| Compound | Space group | System | Method | Remark | Result |
|---|---|---|---|---|---|
| Al3Sc (scandium trialuminide) | No. 221 | Ta_Sc at the (111) APB, R = 1/2[1-10] | RPBE on rescaled r2SCAN geometries (VASP) | not checked against measurements; the reference site may not be converged | segregation energy (on the site nearest the fault plane, negative if bound) -0.443 eV |
| one Rh atom on free-standing monolayer 1H-MoS2 with one Mo vacancy | - | where it lands | r2SCAN+rVV10 | - | Bader charge of Rh 0.43 e; Hirshfeld moment of Rh 0.18 μB; net spin moment 3 μB; shortest Rh-S distance 2.17 Å |
| surface reaction CHNC_ads → CH_ads + CN_ads over Ru(0001) | - | - | harmonic transition-state theory on RPBE//rev-vdW-DF2 | - | log10 of the forward rate constant in s⁻¹ (200 °C) 8.4; log10 of the forward rate constant in s⁻¹ (300 °C) 9.3; log10 of the forward rate constant in s⁻¹ (400 °C) 9.9; log10 of the backward rate constant in s⁻¹ (300 °C, per site at unit coverages) 0.2 |
| gaseous SiMe3(acac) | - | name: (acetylacetonato)trimethylsilane | ωB97M-V//ωB97X-D3(BJ) | - | change in the cation's energy on relaxing from the neutral's geometry (the cation is in loosely held pieces) -1.42 eV |
| Co(CH2CHCH2)(CO)2* fragmentation step giving Co(CH2CHCH2)(CO)* + CO* on a CoAl(110) slab with an Al/Co mixed termination | - | - | r2SCAN+rVV10//rev-vdW-DF2 | this method puts whole depositions too far uphill; the energy of spin polarization is rev-vdW-DF2's; the slab's lower magnetic state isn't used | reaction energy (each species adsorbed separately) -0.37 eV |
| the gas-phase reaction Ta(NEt)H3 → Ta(NEt)H2 + H | - | - | PBE0-D3(BJ) | not checked against measurements | bond dissociation enthalpy at 298 K 323.5 kJ/mol; reaction entropy at 298 K and 1 bar 117 J/(mol K) |
| an O vacancy in amorphous In-Ga oxide (In:Ga = 1:1) | - | 180-atom sample no. 2 | DFT-HSE06 | a learned potential made the glass; not checked against measurements; corrected for the glass's own relaxation | long-range migration barrier from the deepest site (charge +2) 1.20 eV |
| CuAu-ordered Ga0.5Al0.5As | - | Ti on the Ga site (Ti_{Ga}), chemically ordered alloy | DD-RSH-CAM | this method missed its lab check | highest stable charge 1 e; lowest stable charge -1 e |
| gas-phase oxidative addition CuCp + NH3 → CuH(NH2)Cp | - | - | CCSD(T)//ωB97X-D3(BJ) | the same calculation in ωB97M-V missed its lab check on activation energies; a large T1 diagnostic; its basis overbinds saddles with such heavy atoms, so the barrier is probably too low | activation enthalpy at 298 K (from separated reactants, triplet path) 235.2 kJ/mol |
| Sb substituting for Si at the (211) twin boundary in C11b MoSi2 | - | on a Si site at a distance of 3.4 Å from the grain boundary plane, 1 solute atom per 0.85 nm² of boundary | DFT-r2SCAN | not checked against measurements | segregation energy from a substitutional site in bulk MoSi2 (negative if bound) 0.11 eV |
| RuAl | Pm-3m | Mg on Al's site | optB86b-vdW on r2SCAN geometries | not checked against measurements | solution energy (against bulk Mg and bulk Al) 1.76 eV |
| cleavage of the SnH2–H bond in gas-phase SnH3 | - | - | B2GP-PLYP-D3(BJ)//ωB97X-D3(BJ) | not checked against measurements | bond dissociation energy at 0 K 1.94 eV |
| bare (100) face of Si with tilted dimers in p(2×2) periodicity | - | one impact of a neutral 50 eV Ar atom, incident at 75° from the normal, on a line that passes 0.90 Å from Si at the top and 1.96 Å from Si 0.7 Å below the top, slab at 0 K, depths below the host's highest atom, negative above it | r2SCAN molecular dynamics | one trajectory, not a mean | kinetic energy of the projectile (at 0.8 fs) 50.00 eV; kinetic energy of the projectile (at 5 fs) 49.94 eV; kinetic energy of the projectile (at 9.2 fs) 49.77 eV; kinetic energy of the projectile (at 13.4 fs) 49.54 eV; kinetic energy of the projectile (at 17.6 fs) 49.43 eV; kinetic energy of the projectile (at 21.8 fs) 49.56 eV |
| an extra Mg atom in amorphous Al3O3N | - | Fermi level at mid-gap | r2SCAN+rVV10 on r2SCAN geometries | not checked against measurements; a learned potential made the glass | most stable charge state 2 e |
| amorphous InGaZnO4 quenched at 270 K/ps | - | O atom (bonded to 2 Ga and 2 Zn; 3.95 Å from the defect) at an O vacancy (charge 0; the missing O was bonded to 2 In, 1 Ga and 1 Zn; nearest metals Zn at 1.8 Å, In at 1.9 Å, In at 2.7 Å, Ga at 3.3 Å and Ga at 3.5 Å) | DFT-r2SCAN | not checked against measurements; a learned potential made the glass; includes a lasting rearrangement of the glass; with the core hole its sign may differ | initial-state O 1s binding-energy shift (relative to its element's mean in the defect-free film) 0.38 eV; initial-state O 1s binding-energy shift (relative to the same atom without the defect) -0.13 eV |
| zinc-blende aluminium arsenide | No. 216 | Fe on the Al site (Fe_{Al}), RTA at 300 K, q = -1, S = 4/2, n_def = 1×10²⁰ cm⁻³, without phonon–carrier scattering | HSE06 (partly with r2SCAN force constants) + T-matrix and Boltzmann transport | the same calculation in r2SCAN missed its lab check on dopants that give free carriers; the defect's scattering is probably a little low; leaves out scattering by the defect's spin or reorientation | phonon frequency (below which 50% of the heat is carried) 1.8 THz; phonon mean free path (below which 50% of the heat is carried) 280 nm |
| a shorted capacitor of tetragonal (P4mm) KNbO3 (001) between RuO2-ended SrRuO3(001) electrodes | - | 17 cation planes thick, ending in KO, cubic perovskite SrRuO3 strained to fit the film, abrupt single-domain model, planes counted from the interface that the polarization points away from | r2SCAN+rVV10 | not checked against measurements | out-of-plane polar cation-anion offset in cation plane 1 0.02 Å; out-of-plane polar cation-anion offset in cation plane 2 0.10 Å; out-of-plane polar cation-anion offset in cation plane 3 0.07 Å; out-of-plane polar cation-anion offset in cation plane 4 0.11 Å; out-of-plane polar cation-anion offset in cation plane 5 0.06 Å; out-of-plane polar cation-anion offset in cation plane 6 0.11 Å |
| β-gallium sesquioxide | - | Mg on the Ga site (Mg_{Ga}), ground-state structure at each charge state q | HSEsol | the supercell may bias an open shell's anisotropy; not checked against measurements | slope of the formation energy with tensile biaxial strain in the (001) plane (charge 0) -60 meV/%; slope of the formation energy with tensile strain under uniaxial stress along [100] (charge 0) -14 meV/% |
| gaseous RhOF⁺ | - | doublet, cation of: fluorooxorhodium | B2GP-PLYP-D3(BJ)//ωB97X-D3(BJ) | spin-contaminated | electronic energy of the quartet relative to the doublet 0.61 eV |
| bare Al(111) slab | - | surface Al atom (bonded to 8 Al, and to O of the adsorbate; 0.3 Å above the adsorbate-free surface's top heavy atom; one of 2 alike) beside intact adsorbed acetic acid, adsorbate coverage of 0.91 per nm² | PBEsol ΔSCF on r2SCAN+rVV10 geometries | its lab check passed, but had no case like this | core-level Al 2p3/2 binding energy (from the Fermi level, calibrated to one measured line) 72.91 eV; core-level Al 2p3/2 binding-energy shift (relative to the substrate's own line) 0.27 eV |
| gaseous AlMe(hfac) | - | name: (hexafluoroacetylacetonato)(methyl)aluminium | ωB97X-D3(BJ) | - | Hirshfeld charge on the Al atom 0.74 e; Hirshfeld charge on the methyl ligand -0.10 e; Hirshfeld charge on the hexafluoroacetylacetonato ligand -0.64 e; Hirshfeld spin population on the Al atom 0.02; Hirshfeld spin population on the methyl ligand 0.00; Hirshfeld spin population on the hexafluoroacetylacetonato ligand 0.98 |
| methyl-terminated OSG (SiCOH) with Me/Si ≈ 0.67 (Si27C18O45H54 cell) | - | reaction Si-O + HF → Si-F + H-O of one molecule with one Si-O bond, attack at the Si of one SiO3C1 unit, 1.63 Å bond picked for low saddle-point energy, leaving O shared by 2 Si with a bridging angle of 134° | PBE0-D3(BJ) on r2SCAN+rVV10 geometries | the same calculation in r2SCAN+rVV10 missed its lab check on reaction energies; the glass is a bond-switching model | reaction energy (from the free gas and the empty glass, negative if favourable) -0.28 eV |
| dissociation of adsorbed H2 into 2 adsorbed H atoms on Ir(111) at an O precoverage of 9.7 nm⁻² | - | 1.03 nm² of surface per periodic cell | r2SCAN+rVV10//rev-vdW-DF2 | the same calculation in rev-vdW-DF2 missed its lab check on clean surfaces' barriers; the barrier may be too high, as the path starts above the reactants' lowest state; a stray imaginary mode, so a lower structure may lie near; the layer rearranges into a higher form than its reference, and a lower one may exist; the search may have missed a lower arrangement of the layer; DFT didn't follow the whole path | activation barrier from the adsorbed reactant 0.35 eV; energy of the transition state relative to the gas-phase reactant 0.27 eV |
| amorphous gallium zinc oxide (Ga:Zn = 5:1 in atomic ratio) with interstitial hydrogen | - | H in a hydroxyl, charge state q = +1, hydroxyl O attached to Ga at 1.88 Å and to Zn at 1.97 Å, next O 2.19 Å from this H | DFT-r2SCAN | a learned potential made the glass; this method's wavenumbers just missed their lab check | harmonic O-H stretch wavenumber 3669 cm-1; O-H bond length 0.969 Å; Bader charge of H 0.60 e |